DFT results

Calculations on orthorhombic PdS$_{2}$ with optB86b-vdW yield a ρ of 4.94 g/cc, a decomposition energy (negative if stable) of -26 meV/atom and a density of states at the Fermi level of 0.07 per eV per atom. Experiment gives it a density of 4.75 g/cm³.

With r²SCAN+rVV10, we obtain for Zr$_{2}$I$_{3}$Br (Pmn2$_{1}$) a ρ of 5.78 g/cc, a decomposition energy (negative if stable) of 13 meV/atom and an atomization energy per atom of 4.12 eV/atom.